First-principles data

Calculations on the germanium-oxygen pair (Ge_C–O_C) in cubic diamond (C) (charge +1, spin 1/2, about Cs symmetry, nucleus: C with 4 C at 1.50 to 1.55 Å, 1.5 Å from the atom with the most spin) with DD-PBE0 on HSE06 geometries yield an isotropic ¹³C hyperfine coupling constant of -22.1 MHz, a dipolar ¹³C hyperfine coupling constant T (A∥ = a_iso + 2T) of -0.87 MHz and a net unpaired spin inside the atomic Voronoi polyhedron of -0.005 electrons. Calculations on the carbon-fluorine pair (C_Si–F_C) in 4H-SiC (4H polytype, charge 0, spin 1/2, on the hexagonal site of Si and the quasi-cubic site of C, about Cs symmetry, nucleus: C with 3 C at 1.57 Å, part of the defect and with the most spin) with HSE yield an isotropic ¹³C hyperfine coupling constant of 109 MHz, a dipolar ¹³C hyperfine coupling constant T (A∥ = a_iso + 2T) of 63.8 MHz, a net unpaired spin inside the atomic Voronoi polyhedron of 0.598 electrons, a local s-channel spin population (PAW-sphere projection) of 0.027 electrons and an atomic p spin population ρp (PAW sphere) of 0.348 electrons.